Computed values

When the reaction Si-O + HBr → Si-Br + H-O of one molecule with one Si-O bond in organosilicate glass (SiCOH) with one methyl group to three Si (modelled as Si30C10O55H30) (at one 1.65 Å bond picked for a low transition state, with the attacked Si bonded to 3 O and 1 C, and the leaving O to 2 Si at an angle of 122° to the bond) is calculated with r2SCAN+rVV10 (remark: not checked against measurements; the glass is a bond-switching model), the energy of the molecule beside the bond before it reacts (relative to the free gas and the empty glass) is -0.44 eV.

We ran r2SCAN+rVV10 on the reaction Si-O + NH3 → Si-NH2 + H-O of one molecule with one Si-O bond in TiSi2O6 in the amorphous state (at one 1.61 Å bond picked as typical, with the attacked Si bonded to 4 O, and the leaving O to 2 Si at an angle of 134° to the bond) (remark: not checked against measurements; a learned potential made the glass; other bonds change too; the search is unsure in glasses with a metal; counted from a lower form of the glass) and found that its energy of the molecule beside the bond before it reacts (relative to the free gas and the empty glass) is -1.00 eV.

We ran r2SCAN on r2SCAN+rVV10 geometries on the reaction Se-Se + CH3OH → Se-OCH3 + H-Se of one molecule with one Se-Se bond in GeSe2 in the amorphous state (at one 2.31 Å bond picked for a low product, with the attacked Se bonded to 1 Se and 1 Ge, and the leaving Se to 1 Se and 1 Ge at an angle of 108° to the bond) (remark: not checked against measurements; a learned potential made the glass) and found that its energy of the molecule beside the bond before it reacts (relative to the free gas and the empty glass) is -0.18 eV.

We ran rev-vdW-DF2 on r2SCAN+rVV10 geometries on the reaction Si-O + HCl → Si-Cl + H-O of one molecule with one Si-O bond in amorphous SiO2 of low density (at one 1.62 Å bond picked for a low transition state, with the attacked Si bonded to 4 O, and the leaving O to 2 Si at an angle of 129° to the bond) (remark: not checked against measurements; the glass is a bond-switching model) and found that its energy of the molecule beside the bond before it reacts (relative to the free gas and the empty glass) is -0.32 eV.

We ran PBE0-D3(BJ) on r2SCAN+rVV10 geometries on the reaction Si-O + H2S → Si-SH + H-O of one molecule with one Si-O bond in amorphous SiOCN with 11 at.% H (Si40O40N18C10H14 model) (at one 1.66 Å bond picked as typical, with the attacked Si bonded to 2 O, 1 N and 1 C, and the leaving O to 2 Si at an angle of 120° to the bond) (remark: not checked against measurements; the glass is a bond-switching model) and found that its energy of the molecule beside the bond before it reacts (relative to the free gas and the empty glass) is -0.05 eV.

We ran r2SCAN+rVV10 on the reaction Si-H + NH3 → Si-NH2 + H2 of one molecule with one Si-H bond in hydrogenated amorphous Si network (H12Si108) in which 10% of the atoms are H (at one 1.5 Å bond picked for a low transition state, with the attacked Si bonded to H at 1.50, Si at 2.35, Si at 2.36 and Si at 2.38 Å, and the leaving H to 1 Si) (remark: not checked against measurements; a learned potential made the glass; other bonds change too; some cells of the glass have a lower form) and found that its energy of the molecule beside the bond before it reacts (relative to the free gas and the empty glass) is -1.16 eV.